First-principles data

| Formula | Space group | System | Method | Remark | Result |
|---|---|---|---|---|---|
| GaAs | - | point defect Os_Ga, charge 0, spin 1/2, about C3v symmetry, nucleus: As with 4 Ga at 2.45 to 2.46 Å, 6.24 Å from the atom with the most spin, mean of 3 alike | HSE06 hybrid DFT | sensitive to the k-mesh; the isotropic part lacks core polarization; in a test radical the isotropic part was over 25% off the all-electron value | ⁷⁵As isotropic hyperfine coupling constant a_iso 62.0 MHz; axial component T of the As-75 hyperfine tensor (A∥ = a_iso + 2T) 5.66 MHz |
| hydroxylated (0001) surface of α-Al₂O₃ with a bridging OH density of 15.3 nm⁻² | - | Si atom (in a molecule with no bond to the surface; bonded to N and 3 C) of intact adsorbed SiMe3(NMe2), surface concentration Γ = 0.73 nm⁻² | r2SCAN ΔSCF on r2SCAN+rVV10 geometries | its lab check passed, but had no case like this | BE(Si 2p3/2) relative to E_vac of the surface prior to adsorption (single-line experimental calibration) 105.27 eV |
| Pt2Al3 | P-3m1 | free-standing 1.17 nm thick (10-10) film, 10 atomic layers, both faces Al-terminated | RPBE on rescaled r2SCAN geometries | this method missed its lab check on elements' work functions | work function 3.77 eV |
| amorphous In-Ga-Zn-O (In:Ga:Zn = 5:1:3) | - | O atom (bonded to 4 In; 3.99 Å from the defect) at interstitial H (charge -1; as a hydroxyl; nearest metals Zn at 2.6 Å, Zn at 2.6 Å, In at 2.6 Å, In at 2.6 Å and Ga at 2.7 Å) | LAK on r2SCAN geometries | such values missed their lab check; a learned potential made the glass; metals trap two of the electrons, and in HSE06 such forms are almost never as stable as charge +1; includes a lasting rearrangement of the glass | oxygen-17 quadrupolar coupling C_Q 2.31 MHz |
| (111)-oriented Si slab with each top Si atom singly terminated by Cl | - | recoil ejection of Cl from the surface, θ = 50° from the outward normal, φ random over open azimuths, highest atom Cl bound to the surface by 1 Cl-Si bond, 1.15 nm² cell, T = 0 K | r2SCAN molecular dynamics | this method missed its lab check on differences between elements' cohesive energies; from the kinematics of one elastic head-on hit from behind, so not a sputtering threshold | binary-collision lower limit on the He ion energy needed for the threshold recoil 16.5 eV; binary-collision lower limit on the Ne ion energy needed for the threshold recoil 6.51 eV; binary-collision lower limit on the Ar ion energy needed for the threshold recoil 6.04 eV; binary-collision lower limit on the Kr ion energy needed for the threshold recoil 7.20 eV; binary-collision lower limit on the Xe ion energy needed for the threshold recoil 8.99 eV; minimum incident electron energy to transfer the threshold recoil energy 89.4 keV |
| zincblende SiGe | - | point defect Pd_Si, an ordered alloy, charge -1, spin 1/2, about C1 symmetry, nucleus: Ge with 4 Si at 2.40 Å, 5.96 Å from the atom with the most spin | PBEsol on HSE06 geometries | not the lowest state that a search found; the ground state is unsure; sensitive to the k-mesh; the isotropic part lacks core polarization | isotropic hyperfine coupling A_iso of the ⁷³Ge nucleus -18.5 MHz; ⁷³Ge axial hyperfine parameter b (defined by A∥ = a + 2b) -0.81 MHz |
| 3C-SiC(001)-2×1, otherwise covered with H | - | reaction NH3(g) → NH2* + H* (dissociative adsorption) at the two atoms of one dimer (bare Si and bare Si), slab model with a 1.52 nm² lateral cell | transition-state theory on HSE06-D3(BJ)//r2SCAN+rVV10 | r2SCAN+rVV10 missed its lab check on barriers | log k (base 10, s⁻¹) referenced to the adsorbed state, T = 1100 °C 10.0; log k (base 10, s⁻¹) referenced to the adsorbed state, T = 1350 °C 10.5; log k (base 10, s⁻¹) referenced to the adsorbed state, T = 1600 °C 10.8 |
| reaction SiH₃CH₃* → SiH₂CH₃* + H* on Si-terminated CoSi₂(111) precovered with 6.3 CH₂CHCH₂ per nm² | - | slab area 1.12 × 10⁻¹⁴ cm² per cell | RPBE//rev-vdW-DF2 | the surface itself rearranges; the layer rearranges into a higher form than its reference, and a lower one may exist; the search may have missed a lower arrangement of the layer; no saddle was found on the path | highest energy on the proposed pathway, referenced to products adsorbed on separate slabs 1.58 eV |